compound & space group & case & functional & remark & surface energy [J/m2] \\
\hline
Sr2AuTaO6 & P21/m & (12-1) surface & r²SCAN & - & 1.07 \\
ordered BeSnAs1.5P0.5 (101) & No. 5 & - & r²SCAN & - & 0.89 \\
ZrW4O12 & P21/c & (21-1) surface & r2SCAN+rVV10 & - & 0.89 \\
Ag2SiTe2Se (100) & No. 36 & - & r2SCAN+rVV10 & - & 0.21 \\
Ba5Bi2O2 (510) & No. 46 & - & r2SCAN+rVV10 & - & 0.60 \\
La4Ge2Bi (211) & No. 122 & - & r²SCAN & - & 0.84 \\
Cd3MnTe4 (100) & No. 25 & - & r²SCAN & - & 0.30 \\
Rb2HfO3 (011) & No. 62 & - & r²SCAN & - & 0.39 \\
ordered Rb1.5Na0.5CrO4 (11-20) & No. 164 & no spin & r²SCAN & - & 0.31 \\
inverse trirutile V2WO6 (110) & - & - & r²SCAN & - & 0.86 \\
YSb3Se6 (100) & No. 11 & - & r2SCAN+rVV10 & - & 0.26 \\
Tm4RhAg & F-43m & (110) surface & r²SCAN & - & 1.21 \\
Sc2TaOs3 (131) & No. 65 & - & r²SCAN & - & 2.75 \\
MoCoB2 (112) & No. 62 & - & r²SCAN & - & 2.81 \\
CuHg2Te3 (112) & No. 44 & - & r2SCAN+rVV10 & - & 0.39 \\
Y4Ga2O9 (11-1) & No. 14 & - & r2SCAN+rVV10 & - & 1.41 \\
CaPdAlSi2 (102) & No. 119 & - & r²SCAN & - & 1.16 \\
orthorhombic Ag2CrO4 (010) & - & no spin & r2SCAN+rVV10 & may be polar & 0.74 \\
ZrCoGe (201) & No. 62 & - & r²SCAN & - & 2.01 \\
ZrSnTe4 & Cmc21 & (021) surface & r²SCAN & - & 0.15 \\
Ti3W (001) & No. 11 & - & r²SCAN & - & 1.70 \\
LiCuO (110) & No. 139 & - & r²SCAN & - & 0.46 \\
Li2Ti4O9 & P-3c1 & (10-14) surface & r²SCAN & - & 0.99 \\
Pd5BiSe2 (001) & No. 139 & - & r²SCAN & - & 0.08 \\